Relaxed structures from a DFT study of the reaction O-H* + O-La(OH)2* → (O)2La(OH)* + H2O (condensation; following O-H* + LaCp3 → O-La(C5H5)2* + CpH and then O-La(C5H5)2* + H2O → O-La(C5H5)(OH)* + CpH and then O-La(C5H5)(OH)* + H2O → O-La(OH)2* + CpH; the grafted La is bonded to one O and two OH of the surface) on hydroxylated α-Al2O3(0001), with 15.3 bridging OH per nm²

They can include metastable forms, forms that only their symmetry keeps from distorting, and reference structures, such as a clean host or a free molecule. Many lattices were held, and may come from another functional. Learned potentials proposed many of the starting structures, and made any amorphous part.

A slab (49 Al, 22 H, 1 La and 86 O atoms), relaxed in r2SCAN+rVV10 with the first 35 atoms held:
158
Lattice="12.5758 0 0 -6.2879 10.891 0 0 0 25" pbc="T T F"
Al 0.001 0 6
Al 8.085 1.556 6
Al 3.594 3.112 6
Al -0.897 4.668 6
Al 7.187 6.224 6
Al 2.696 7.78 6
Al -1.796 9.335 6
O 11.002 0.59 6.137
O 1.299 1.069 6.137
O 3.871 1.453 6.137
O 6.511 2.146 6.137
O 9.383 2.625 6.137
O -0.621 3.009 6.137
O 2.019 3.702 6.137
O 4.892 4.181 6.137
O 7.464 4.565 6.137
O -2.472 5.258 6.137
O 0.401 5.737 6.137
O 2.972 6.121 6.137
O 5.612 6.814 6.137
O -4.091 7.293 6.137
O -1.519 7.677 6.137
O 1.121 8.369 6.137
O 3.994 8.848 6.137
O 6.565 9.233 6.137
O -3.37 9.925 6.137
O -0.498 10.404 6.137
O 2.074 10.788 6.137
Al 5.39 1.038 7.002
Al 0.899 2.594 7.002
Al 8.984 4.149 7.002
Al 4.492 5.705 7.002
Al 0.001 7.261 7.002
Al -4.49 8.817 7.002
Al 3.594 10.373 7.002
Al 2.695 0.519 7.279
Al 10.781 2.076 7.279
Al 6.289 3.631 7.278
Al 1.796 5.186 7.278
Al -2.694 6.741 7.278
Al 5.392 8.299 7.28
Al 0.899 9.855 7.278
O 4.279 0.065 8.281
O 6.788 0.556 8.279
O 9.599 0.931 8.276
O -0.213 1.623 8.276
O 2.297 2.116 8.272
O 5.108 2.486 8.276
O 7.867 3.177 8.278
O 10.377 3.67 8.272
O 0.614 4.049 8.276
O 3.379 4.737 8.278
O 5.888 5.227 8.276
O 8.698 5.599 8.276
O -1.115 6.292 8.276
O 1.399 6.785 8.278
O 4.207 7.154 8.281
O 6.97 7.847 8.278
O -3.092 8.337 8.278
O -0.283 8.712 8.282
O 2.48 9.401 8.281
O 4.994 9.895 8.278
O -4.771 10.267 8.275
Al 8.087 1.555 9.149
Al 3.594 3.109 9.141
Al 7.187 6.222 9.149
Al 2.696 7.779 9.149
Al 0.01 0.004 9.152
Al -0.905 4.666 9.154
Al -1.8 9.335 9.151
Al 5.387 1.033 9.611
Al 0.898 2.596 9.61
Al 8.978 4.149 9.608
Al 4.49 5.702 9.605
Al -0.007 7.269 9.598
Al -4.489 8.822 9.607
Al 3.602 10.376 9.604
O -0.625 3.236 10.445
O 2.212 3.603 10.445
O 8.368 0.119 10.456
O 11.191 0.481 10.463
O 1.117 0.965 10.461
O 3.866 1.67 10.456
O 6.697 2.024 10.467
O 9.193 2.516 10.459
O 4.709 4.071 10.459
O 7.455 4.785 10.458
O -2.286 5.139 10.459
O 0.203 5.657 10.458
O 2.969 6.341 10.476
O 5.795 6.701 10.463
O 8.289 7.182 10.454
O -1.523 7.895 10.469
O 1.31 8.251 10.476
O 3.821 8.741 10.458
O 6.575 9.464 10.461
O -3.183 9.816 10.466
O -0.673 10.286 10.473
Al 2.701 0.524 11.427
Al 10.782 2.083 11.378
Al 6.292 3.622 11.39
Al 1.756 5.176 11.36
Al -2.722 6.719 11.37
Al 5.418 8.311 11.379
Al 0.923 9.85 11.368
Al -0.013 0.039 11.72
Al 8.064 1.571 11.718
Al 3.581 3.112 11.694
Al -0.887 4.685 11.739
Al 7.149 6.239 11.721
Al 2.734 7.793 11.716
Al -1.818 9.343 11.71
O 5.116 2.65 12.548
O 6.95 0.412 12.608
O 9.608 1.099 12.562
O -0.419 1.567 12.612
O 2.449 2.026 12.576
H 0.33 2.192 12.607
O 7.661 3.09 12.624
O -2.048 3.56 12.594
H 8.418 3.703 12.64
O 0.628 4.298 12.591
O 3.213 4.683 12.594
O 6.025 5.105 12.606
H 3.98 5.291 12.582
O 8.679 5.75 12.551
O -1.403 6.192 12.634
O 4.264 7.322 12.559
O 6.778 7.772 12.618
O -2.966 8.221 12.577
H 7.547 8.37 12.639
O -0.265 8.813 12.603
O 2.29 9.314 12.609
O 5.154 9.787 12.604
H 3.035 9.942 12.642
O -4.772 10.462 12.593
O -2.205 10.849 12.628
H 4.805 0.608 12.673
O 1.647 6.694 12.702
H -0.807 6.943 12.728
H 0.848 7.241 12.774
H 7.376 0.139 13.427
H -1.667 3.283 13.432
H 6.416 4.805 13.432
H 5.571 9.505 13.424
H 9.78 1.364 13.467
H 2.595 2.002 13.549
H 5.226 2.829 13.483
H 8.909 5.945 13.459
H 4.406 7.608 13.462
H -2.686 7.976 13.462
H -0.166 9.213 13.472
H -4.612 10.8 13.477
La 1.598 4.718 14.546
O 2.565 2.756 15.179
H 2.79 2.166 15.902
O 0.296 5.677 16.014
H -0.295 6.072 16.656

A slab (49 Al, 22 H, 1 La and 86 O atoms), relaxed in r2SCAN+rVV10 with the first 35 atoms held:
158
Lattice="12.5758 0 0 -6.2879 10.891 0 0 0 25" pbc="T T F"
Al 0.001 0 6
Al 8.085 1.556 6
Al 3.594 3.112 6
Al -0.897 4.668 6
Al 7.187 6.224 6
Al 2.696 7.78 6
Al -1.796 9.335 6
O 11.002 0.59 6.137
O 1.299 1.069 6.137
O 3.871 1.453 6.137
O 6.511 2.146 6.137
O 9.383 2.625 6.137
O -0.621 3.009 6.137
O 2.019 3.702 6.137
O 4.892 4.181 6.137
O 7.464 4.565 6.137
O -2.472 5.258 6.137
O 0.401 5.737 6.137
O 2.972 6.121 6.137
O 5.612 6.814 6.137
O -4.091 7.293 6.137
O -1.519 7.677 6.137
O 1.121 8.369 6.137
O 3.994 8.848 6.137
O 6.565 9.233 6.137
O -3.37 9.925 6.137
O -0.498 10.404 6.137
O 2.074 10.788 6.137
Al 5.39 1.038 7.002
Al 0.899 2.594 7.002
Al 8.984 4.149 7.002
Al 4.492 5.705 7.002
Al 0.001 7.261 7.002
Al -4.49 8.817 7.002
Al 3.594 10.373 7.002
Al 2.695 0.52 7.279
Al 10.781 2.076 7.278
Al 6.289 3.631 7.278
Al 1.796 5.186 7.278
Al -2.694 6.741 7.278
Al 5.392 8.299 7.28
Al 0.899 9.855 7.278
O 4.28 0.065 8.281
O 6.788 0.556 8.279
O 9.599 0.931 8.276
O -0.213 1.623 8.276
O 2.297 2.116 8.271
O 5.109 2.486 8.276
O 7.867 3.177 8.279
O 10.377 3.67 8.272
O 0.614 4.049 8.276
O 3.379 4.737 8.278
O 5.888 5.227 8.275
O 8.698 5.599 8.276
O -1.115 6.292 8.276
O 1.399 6.785 8.278
O 4.207 7.154 8.281
O 6.97 7.847 8.278
O -3.092 8.337 8.278
O -0.283 8.711 8.282
O 2.48 9.401 8.281
O 4.994 9.895 8.278
O -4.771 10.267 8.275
Al 8.087 1.555 9.149
Al 3.595 3.109 9.14
Al 7.187 6.222 9.149
Al 2.696 7.779 9.15
Al 0.009 0.004 9.151
Al -0.905 4.666 9.154
Al -1.8 9.335 9.151
Al 5.388 1.032 9.611
Al 0.897 2.596 9.61
Al 8.978 4.149 9.608
Al 4.49 5.702 9.605
Al -0.007 7.269 9.598
Al -4.489 8.822 9.607
Al 3.602 10.376 9.604
O -0.626 3.235 10.444
O 2.213 3.603 10.444
O 8.368 0.119 10.456
O 11.191 0.481 10.462
O 1.118 0.966 10.461
O 3.867 1.67 10.455
O 6.696 2.024 10.468
O 9.192 2.516 10.459
O 4.709 4.071 10.459
O 7.455 4.785 10.459
O -2.286 5.14 10.458
O 0.203 5.657 10.458
O 2.968 6.34 10.477
O 5.796 6.701 10.463
O 8.289 7.182 10.454
O -1.523 7.896 10.469
O 1.31 8.25 10.477
O 3.82 8.741 10.458
O 6.575 9.465 10.461
O -3.182 9.817 10.465
O -0.672 10.285 10.473
Al 2.701 0.524 11.425
Al 10.781 2.083 11.378
Al 6.292 3.622 11.391
Al 1.755 5.176 11.361
Al -2.722 6.719 11.37
Al 5.418 8.311 11.379
Al 0.923 9.849 11.369
Al -0.013 0.039 11.72
Al 8.063 1.571 11.719
Al 3.581 3.112 11.692
Al -0.888 4.685 11.738
Al 7.149 6.239 11.721
Al 2.734 7.791 11.717
Al -1.817 9.344 11.709
O 6.949 0.411 12.608
O 9.607 1.099 12.561
O -0.42 1.567 12.612
O 2.449 2.026 12.576
H 0.329 2.192 12.605
O 5.114 2.652 12.551
O 7.662 3.091 12.623
O -2.05 3.561 12.593
H 8.42 3.703 12.639
O 0.628 4.295 12.588
O 3.213 4.682 12.594
O 6.026 5.105 12.607
H 3.977 5.293 12.583
O 8.68 5.751 12.55
O -1.402 6.192 12.633
O 4.265 7.322 12.558
O 6.778 7.773 12.616
O -2.967 8.223 12.575
H 7.547 8.372 12.637
O -0.265 8.812 12.604
O 2.29 9.313 12.609
O 5.153 9.787 12.603
H 3.034 9.941 12.643
O -4.771 10.462 12.591
O -2.204 10.849 12.628
H 4.805 0.608 12.674
O 1.648 6.691 12.706
H -0.808 6.944 12.73
H 0.849 7.236 12.78
H 7.371 0.141 13.43
H -1.672 3.285 13.433
H 6.42 4.805 13.431
H 5.568 9.508 13.425
H 9.78 1.36 13.466
H 2.611 1.995 13.546
H 5.209 2.842 13.486
H 8.913 5.944 13.458
H 4.412 7.612 13.459
H -2.693 7.984 13.463
H -0.166 9.211 13.473
H -4.611 10.798 13.476
La 1.599 4.699 14.544
O 2.606 2.753 15.174
H 2.854 2.181 15.902
O 0.281 5.637 16.012
H -0.3 6.054 16.649

A slab (49 Al, 22 H, 1 La and 86 O atoms), relaxed in r2SCAN+rVV10 with the first 35 atoms held:
158
Lattice="12.5758 0 0 -6.2879 10.891 0 0 0 25" pbc="T T F"
Al 0.001 0 6
Al 8.085 1.556 6
Al 3.594 3.112 6
Al -0.897 4.668 6
Al 7.187 6.224 6
Al 2.696 7.78 6
Al -1.796 9.335 6
O 11.002 0.59 6.137
O 1.299 1.069 6.137
O 3.871 1.453 6.137
O 6.511 2.146 6.137
O 9.383 2.625 6.137
O -0.621 3.009 6.137
O 2.019 3.702 6.137
O 4.892 4.181 6.137
O 7.464 4.565 6.137
O -2.472 5.258 6.137
O 0.401 5.737 6.137
O 2.972 6.121 6.137
O 5.612 6.814 6.137
O -4.091 7.293 6.137
O -1.519 7.677 6.137
O 1.121 8.369 6.137
O 3.994 8.848 6.137
O 6.565 9.233 6.137
O -3.37 9.925 6.137
O -0.498 10.404 6.137
O 2.074 10.788 6.137
Al 5.39 1.038 7.002
Al 0.899 2.594 7.002
Al 8.984 4.149 7.002
Al 4.492 5.705 7.002
Al 0.001 7.261 7.002
Al -4.49 8.817 7.002
Al 3.594 10.373 7.002
Al 2.695 0.518 7.279
Al 10.78 2.074 7.278
Al 6.29 3.631 7.279
Al 1.797 5.187 7.276
Al -2.694 6.743 7.278
Al 5.391 8.298 7.281
Al 0.898 9.856 7.279
O 4.276 0.067 8.28
O 6.788 0.56 8.277
O 9.599 0.931 8.277
O -0.213 1.617 8.275
O 2.297 2.113 8.272
O 5.108 2.488 8.278
O 7.868 3.18 8.28
O 10.377 3.672 8.271
O 0.615 4.043 8.27
O 3.38 4.737 8.278
O 5.89 5.227 8.279
O 8.7 5.6 8.278
O -1.117 6.292 8.271
O 1.399 6.785 8.276
O 4.207 7.154 8.283
O 6.972 7.845 8.282
O -3.092 8.338 8.279
O -0.285 8.712 8.28
O 2.479 9.402 8.281
O 4.992 9.891 8.278
O -4.772 10.264 8.278
Al 8.087 1.556 9.15
Al 3.594 3.108 9.142
Al -0.901 4.667 9.137
Al 7.191 6.223 9.152
Al 2.694 7.781 9.152
Al -1.799 9.337 9.154
Al -6.282 10.886 9.151
Al 5.387 1.038 9.612
Al 0.897 2.584 9.604
Al 8.983 4.153 9.61
Al 4.489 5.704 9.606
Al -0.011 7.271 9.6
Al -4.485 8.816 9.615
Al 3.594 10.372 9.606
O -0.634 3.221 10.43
O 2.215 3.596 10.435
O 0.202 5.638 10.43
O 8.365 0.124 10.459
O 11.189 0.471 10.462
O 1.117 0.957 10.462
O 3.866 1.674 10.462
O 6.696 2.035 10.467
O 9.196 2.519 10.46
O 4.706 4.077 10.467
O 7.465 4.791 10.467
O -2.285 5.147 10.467
O 2.964 6.339 10.475
O 5.795 6.701 10.468
O 8.304 7.186 10.474
O -1.519 7.896 10.471
O 1.304 8.259 10.468
O 3.807 8.737 10.464
O 6.569 9.454 10.465
O -3.182 9.81 10.474
O -0.678 10.297 10.461
Al 1.757 5.169 11.329
Al 2.703 0.516 11.423
Al 10.781 2.067 11.381
Al 6.292 3.63 11.393
Al -2.682 6.727 11.411
Al 5.394 8.298 11.382
Al 0.91 9.863 11.381
Al 12.561 0.022 11.717
Al 8.068 1.583 11.718
Al 3.579 3.118 11.7
Al -0.889 4.651 11.698
Al 7.163 6.245 11.715
Al 2.679 7.792 11.726
Al -1.801 9.345 11.717
O 0.637 4.237 12.537
O 6.951 0.446 12.61
O 9.607 1.096 12.563
O -0.418 1.548 12.61
O 2.442 2.024 12.575
H 0.328 2.177 12.603
O 5.114 2.664 12.557
O 7.667 3.103 12.627
O -2.042 3.546 12.591
O 3.182 4.679 12.612
O 6.034 5.115 12.607
H 3.938 5.3 12.611
O 8.687 5.782 12.605
O -1.274 6.189 12.587
O 1.546 6.674 12.649
H 0.637 7.041 12.62
O 4.213 7.312 12.573
O 6.761 7.766 12.628
O -2.922 8.214 12.623
H 7.508 8.391 12.649
O -0.249 8.886 12.578
O 2.285 9.322 12.62
O 5.145 9.776 12.606
H 3.042 9.935 12.639
O -4.772 10.443 12.588
O -2.213 10.857 12.628
H 4.803 0.609 12.673
H 8.424 3.715 12.656
H 7.371 0.162 13.428
H -1.668 3.31 13.445
H 6.436 4.813 13.427
H 5.557 9.498 13.429
H 9.784 1.372 13.463
H 2.55 2.006 13.543
H 5.241 2.859 13.486
H -1.345 6.016 13.545
H 8.753 6.154 13.486
H 4.363 7.625 13.466
H -2.512 7.999 13.465
H -0.129 9.233 13.464
H -4.605 10.761 13.477
La 1.425 4.789 14.475
O -0.622 5.409 15.238
O 2.36 2.91 15.284
H 2.634 2.27 15.942
H -1.301 5.4 15.914

A slab (49 Al, 22 H, 1 La and 86 O atoms), relaxed in r2SCAN+rVV10 with the first 35 atoms held:
158
Lattice="12.5758 0 0 -6.2879 10.891 0 0 0 22.5" pbc="T T F"
Al 0.001 0 6
Al 8.085 1.556 6
Al 3.594 3.112 6
Al -0.897 4.668 6
Al 7.187 6.224 6
Al 2.696 7.78 6
Al -1.796 9.335 6
O 11.002 0.59 6.137
O 1.299 1.069 6.137
O 3.871 1.453 6.137
O 6.511 2.146 6.137
O 9.383 2.625 6.137
O -0.621 3.009 6.137
O 2.019 3.702 6.137
O 4.892 4.181 6.137
O 7.464 4.565 6.137
O -2.472 5.258 6.137
O 0.401 5.737 6.137
O 2.972 6.121 6.137
O 5.612 6.814 6.137
O -4.091 7.293 6.137
O -1.519 7.677 6.137
O 1.121 8.369 6.137
O 3.994 8.848 6.137
O 6.565 9.233 6.137
O -3.37 9.925 6.137
O -0.498 10.404 6.137
O 2.074 10.788 6.137
Al 5.39 1.038 7.002
Al 0.899 2.594 7.002
Al 8.984 4.149 7.002
Al 4.492 5.705 7.002
Al 0.001 7.261 7.002
Al -4.49 8.817 7.002
Al 3.594 10.373 7.002
Al 2.695 0.518 7.279
Al 10.78 2.074 7.278
Al 6.29 3.631 7.28
Al 1.797 5.187 7.276
Al -2.694 6.743 7.278
Al 5.391 8.299 7.281
Al 0.898 9.856 7.279
O 4.276 0.067 8.281
O 6.788 0.56 8.277
O 9.599 0.932 8.277
O -0.213 1.617 8.275
O 2.297 2.113 8.272
O 5.107 2.489 8.278
O 7.868 3.18 8.28
O 10.377 3.672 8.272
O 0.615 4.043 8.27
O 3.38 4.737 8.278
O 5.89 5.227 8.279
O 8.7 5.6 8.279
O -1.117 6.293 8.272
O 1.399 6.785 8.276
O 4.207 7.154 8.283
O 6.972 7.844 8.282
O -3.093 8.338 8.28
O -0.285 8.712 8.279
O 2.479 9.402 8.28
O 4.992 9.892 8.278
O -4.772 10.264 8.278
Al 8.087 1.557 9.15
Al 3.594 3.109 9.142
Al -0.901 4.667 9.138
Al 7.191 6.223 9.151
Al 2.693 7.781 9.151
Al -1.799 9.337 9.155
Al -6.281 10.886 9.151
Al 5.387 1.038 9.612
Al 0.897 2.584 9.604
Al 8.984 4.153 9.61
Al 4.49 5.705 9.605
Al -0.011 7.271 9.6
Al -4.485 8.816 9.615
Al 3.594 10.373 9.606
O -0.633 3.221 10.43
O 2.215 3.595 10.436
O 0.203 5.638 10.43
O 8.364 0.125 10.458
O 11.189 0.472 10.462
O 1.117 0.957 10.462
O 3.866 1.674 10.463
O 6.696 2.035 10.467
O 9.196 2.519 10.46
O 4.705 4.078 10.467
O 7.465 4.791 10.467
O -2.285 5.146 10.468
O 2.964 6.34 10.475
O 5.795 6.701 10.468
O 8.304 7.185 10.475
O -1.52 7.895 10.471
O 1.304 8.259 10.467
O 3.807 8.738 10.464
O 6.569 9.454 10.465
O -3.182 9.81 10.475
O -0.679 10.297 10.461
Al 1.758 5.17 11.328
Al 2.703 0.516 11.424
Al 10.781 2.068 11.38
Al 6.292 3.63 11.392
Al -2.682 6.727 11.414
Al 5.394 8.299 11.381
Al 0.909 9.863 11.381
Al 12.56 0.023 11.717
Al 8.067 1.583 11.719
Al 3.579 3.119 11.7
Al -0.888 4.651 11.699
Al 7.163 6.245 11.715
Al 2.679 7.793 11.724
Al -1.802 9.344 11.718
O 0.639 4.239 12.538
O 6.949 0.448 12.608
O 9.607 1.096 12.563
O -0.418 1.548 12.611
O 2.442 2.024 12.577
H 0.328 2.176 12.605
O 5.114 2.665 12.557
O 7.667 3.103 12.626
O -2.041 3.545 12.591
O 3.183 4.68 12.611
O 6.034 5.115 12.607
H 3.941 5.299 12.611
O 8.687 5.78 12.606
O -1.274 6.189 12.588
O 1.546 6.676 12.648
H 0.636 7.041 12.618
O 4.213 7.312 12.572
O 6.761 7.766 12.628
O -2.922 8.213 12.625
O -0.249 8.886 12.576
O 2.283 9.322 12.62
O 5.146 9.775 12.607
H 3.038 9.938 12.64
O -4.772 10.444 12.588
O -2.213 10.857 12.629
H 4.804 0.608 12.674
H 8.424 3.715 12.655
H 7.509 8.39 12.65
H 7.359 0.165 13.431
H -1.663 3.305 13.442
H 6.436 4.812 13.426
H 5.565 9.495 13.427
H 9.784 1.372 13.463
H 2.551 2.007 13.544
H 5.239 2.861 13.486
H -1.339 6.019 13.548
H 8.756 6.148 13.489
H 4.365 7.634 13.462
H -2.512 7.999 13.467
H -0.128 9.223 13.465
H -4.605 10.76 13.478
La 1.43 4.801 14.474
O -0.621 5.429 15.229
O 2.359 2.923 15.291
H -1.298 5.399 15.907
H 2.627 2.289 15.958

A slab (49 Al, 22 H, 1 La and 86 O atoms), relaxed in r2SCAN+rVV10 with the first 35 atoms held:
158
Lattice="12.5758 0 0 -6.2879 10.891 0 0 0 22.5" pbc="T T F"
Al 0.001 0 6
Al 8.085 1.556 6
Al 3.594 3.112 6
Al -0.897 4.668 6
Al 7.187 6.224 6
Al 2.696 7.78 6
Al -1.796 9.335 6
O 11.002 0.59 6.137
O 1.299 1.069 6.137
O 3.871 1.453 6.137
O 6.511 2.146 6.137
O 9.383 2.625 6.137
O -0.621 3.009 6.137
O 2.019 3.702 6.137
O 4.892 4.181 6.137
O 7.464 4.565 6.137
O -2.472 5.258 6.137
O 0.401 5.737 6.137
O 2.972 6.121 6.137
O 5.612 6.814 6.137
O -4.091 7.293 6.137
O -1.519 7.677 6.137
O 1.121 8.369 6.137
O 3.994 8.848 6.137
O 6.565 9.233 6.137
O -3.37 9.925 6.137
O -0.498 10.404 6.137
O 2.074 10.788 6.137
Al 5.39 1.038 7.002
Al 0.899 2.594 7.002
Al 8.984 4.149 7.002
Al 4.492 5.705 7.002
Al 0.001 7.261 7.002
Al -4.49 8.817 7.002
Al 3.594 10.373 7.002
Al 2.695 0.518 7.279
Al 10.78 2.074 7.278
Al 6.29 3.631 7.28
Al 1.797 5.187 7.276
Al -2.694 6.743 7.278
Al 5.391 8.299 7.281
Al 0.898 9.856 7.279
O 4.276 0.067 8.281
O 6.788 0.56 8.277
O 9.599 0.932 8.277
O -0.213 1.617 8.275
O 2.297 2.113 8.272
O 5.107 2.489 8.278
O 7.868 3.18 8.28
O 10.377 3.672 8.272
O 0.615 4.044 8.27
O 3.38 4.737 8.278
O 5.89 5.227 8.279
O 8.7 5.6 8.279
O -1.117 6.293 8.272
O 1.399 6.785 8.276
O 4.207 7.154 8.283
O 6.972 7.845 8.282
O -3.093 8.338 8.28
O -0.285 8.712 8.28
O 2.479 9.402 8.28
O 4.992 9.892 8.278
O -4.771 10.264 8.278
Al 3.594 3.109 9.142
Al -0.901 4.667 9.137
Al 8.087 1.556 9.15
Al 7.191 6.223 9.151
Al 2.693 7.781 9.152
Al -1.799 9.337 9.155
Al -6.281 10.887 9.151
Al 5.387 1.038 9.612
Al 0.897 2.584 9.604
Al 8.984 4.153 9.61
Al 4.49 5.705 9.605
Al -0.011 7.271 9.6
Al -4.486 8.816 9.615
Al 3.594 10.373 9.606
O -0.634 3.221 10.429
O 2.216 3.596 10.435
O 0.202 5.638 10.429
O 8.365 0.124 10.459
O 11.189 0.472 10.463
O 1.118 0.957 10.463
O 3.866 1.674 10.463
O 6.696 2.035 10.468
O 9.196 2.519 10.46
O 4.706 4.078 10.467
O 7.465 4.791 10.467
O -2.285 5.146 10.467
O 2.964 6.34 10.474
O 5.795 6.702 10.467
O 8.304 7.186 10.475
O -1.52 7.895 10.471
O 1.304 8.259 10.467
O 3.807 8.738 10.464
O 6.568 9.454 10.465
O -3.182 9.81 10.476
O -0.678 10.297 10.462
Al 1.758 5.169 11.327
Al 2.703 0.516 11.425
Al 10.782 2.068 11.381
Al 6.292 3.63 11.392
Al -2.682 6.727 11.413
Al 5.394 8.299 11.382
Al 0.91 9.864 11.381
Al 12.561 0.024 11.717
Al 8.068 1.583 11.719
Al 3.579 3.119 11.7
Al -0.888 4.651 11.697
Al 7.163 6.245 11.715
Al 2.679 7.793 11.725
Al -1.802 9.344 11.719
O 0.639 4.237 12.534
O 6.952 0.446 12.611
O 9.607 1.098 12.565
O -0.418 1.549 12.611
O 2.443 2.025 12.577
H 0.328 2.178 12.604
O 5.114 2.665 12.557
O 7.666 3.103 12.627
O -2.041 3.546 12.59
O 3.181 4.68 12.611
O 6.034 5.115 12.608
H 3.938 5.3 12.611
O 8.686 5.782 12.607
O -1.275 6.188 12.589
O 1.545 6.676 12.648
H 0.636 7.043 12.618
O 4.213 7.311 12.572
O 6.761 7.766 12.628
O -2.922 8.213 12.625
O -0.248 8.885 12.577
O 2.285 9.322 12.621
O 5.145 9.776 12.606
H 3.042 9.935 12.64
O -4.772 10.444 12.589
O -2.213 10.857 12.629
H 4.804 0.607 12.675
H 8.423 3.715 12.656
H 7.508 8.391 12.65
H 7.375 0.159 13.426
H -1.661 3.312 13.443
H 6.438 4.811 13.426
H 5.56 9.497 13.428
H 9.784 1.381 13.463
H 2.552 2.007 13.544
H 5.24 2.861 13.486
H -1.352 6.005 13.545
H 8.75 6.158 13.487
H 4.364 7.621 13.466
H -2.51 7.998 13.466
H -0.127 9.226 13.465
H -4.606 10.763 13.479
La 1.422 4.797 14.473
O -0.642 5.382 15.22
O 2.357 2.922 15.289
H -1.334 5.295 15.879
H 2.624 2.289 15.957

A slab (49 Al, 22 H, 1 La and 86 O atoms), relaxed in r2SCAN+rVV10 with the first 35 atoms held:
158
Lattice="12.5758 0 0 -6.2879 10.891 0 0 0 22.5" pbc="T T F"
Al 0.001 0 6
Al 8.085 1.556 6
Al 3.594 3.112 6
Al -0.897 4.668 6
Al 7.187 6.224 6
Al 2.696 7.78 6
Al -1.796 9.335 6
O 11.002 0.59 6.137
O 1.299 1.069 6.137
O 3.871 1.453 6.137
O 6.511 2.146 6.137
O 9.383 2.625 6.137
O -0.621 3.009 6.137
O 2.019 3.702 6.137
O 4.892 4.181 6.137
O 7.464 4.565 6.137
O -2.472 5.258 6.137
O 0.401 5.737 6.137
O 2.972 6.121 6.137
O 5.612 6.814 6.137
O -4.091 7.293 6.137
O -1.519 7.677 6.137
O 1.121 8.369 6.137
O 3.994 8.848 6.137
O 6.565 9.233 6.137
O -3.37 9.925 6.137
O -0.498 10.404 6.137
O 2.074 10.788 6.137
Al 5.39 1.038 7.002
Al 0.899 2.594 7.002
Al 8.984 4.149 7.002
Al 4.492 5.705 7.002
Al 0.001 7.261 7.002
Al -4.49 8.817 7.002
Al 3.594 10.373 7.002
Al 2.696 0.519 7.279
Al 10.78 2.074 7.277
Al 6.289 3.631 7.279
Al 1.798 5.188 7.278
Al -2.694 6.743 7.277
Al 5.39 8.297 7.281
Al 0.899 9.854 7.279
O 4.277 0.066 8.278
O 6.79 0.559 8.277
O 9.601 0.932 8.277
O -0.213 1.619 8.273
O 2.297 2.115 8.274
O 5.109 2.488 8.279
O 7.87 3.179 8.281
O 10.378 3.673 8.273
O 0.615 4.044 8.271
O 3.381 4.734 8.277
O 5.89 5.224 8.279
O 8.698 5.601 8.278
O -1.12 6.292 8.272
O 1.398 6.782 8.277
O 4.207 7.152 8.283
O 6.971 7.846 8.281
O -3.093 8.339 8.281
O -0.286 8.711 8.278
O 2.482 9.401 8.28
O 4.993 9.893 8.278
O -4.772 10.265 8.28
Al 0.004 0.001 9.146
Al 8.09 1.554 9.15
Al 3.594 3.112 9.149
Al -0.898 4.67 9.136
Al 7.186 6.224 9.146
Al 2.694 7.776 9.16
Al -1.798 9.338 9.151
Al 5.393 1.037 9.606
Al 0.906 2.595 9.599
Al 8.981 4.149 9.606
Al 4.482 5.698 9.614
Al -0.005 7.267 9.605
Al -4.487 8.822 9.613
Al 3.594 10.365 9.606
O -0.637 3.215 10.43
O 2.214 3.6 10.448
O 0.188 5.638 10.442
O 8.371 0.124 10.462
O 11.186 0.469 10.467
O 1.112 0.957 10.458
O 3.873 1.666 10.455
O 6.705 2.031 10.464
O 9.2 2.52 10.464
O 4.706 4.07 10.472
O 7.468 4.79 10.469
O -2.299 5.143 10.472
O 2.968 6.329 10.478
O 5.796 6.696 10.464
O 8.299 7.19 10.471
O -1.52 7.892 10.472
O 1.307 8.263 10.455
O 3.806 8.734 10.466
O 6.562 9.447 10.465
O -3.182 9.815 10.48
O -0.676 10.297 10.46
Al 2.698 0.54 11.435
Al 10.778 2.069 11.383
Al 6.295 3.626 11.387
Al 1.764 5.189 11.401
Al -2.697 6.735 11.388
Al 5.379 8.285 11.389
Al 0.915 9.855 11.375
Al 8.076 1.577 11.719
Al 3.58 3.08 11.704
Al -0.895 4.653 11.687
Al 7.151 6.238 11.707
Al 2.665 7.776 11.739
Al -1.8 9.347 11.711
Al 6.272 10.879 11.704
H 0.396 2.106 12.279
O 5.142 2.637 12.539
O 0.618 4.245 12.525
O 6.966 0.441 12.619
H 4.846 0.596 12.63
O 9.624 1.11 12.58
O -0.349 1.558 12.584
O 2.471 1.998 12.633
O 7.676 3.098 12.63
O -2.015 3.54 12.618
O 6.039 5.103 12.614
O 8.674 5.817 12.638
O -1.312 6.172 12.627
O 1.573 6.645 12.62
O 4.216 7.304 12.562
O 6.76 7.764 12.626
O -2.904 8.215 12.638
H 7.496 8.401 12.64
O -0.248 8.885 12.567
O 2.284 9.321 12.619
O 5.14 9.776 12.612
H 3.052 9.92 12.64
O -4.766 10.423 12.581
O -2.188 10.861 12.635
H 8.438 3.702 12.672
O 3.166 4.593 12.679
H 3.895 5.239 12.74
H 0.655 6.951 12.703
H 7.415 0.131 13.412
H 6.471 4.8 13.418
H -1.703 5.838 13.441
H 8.644 6.348 13.439
H -2.404 7.966 13.42
H 5.534 9.481 13.438
H 9.766 1.449 13.466
H 5.31 2.804 13.466
H -1.604 3.327 13.474
H 4.34 7.551 13.479
H -0.104 9.22 13.453
H -4.61 10.754 13.468
H 3.221 1.44 14.013
La 1.465 3.364 14.262
O 3.257 1.538 15.02
H 3.78 0.798 15.341
O -0.472 3.412 15.349
H -1.2 3.263 15.954
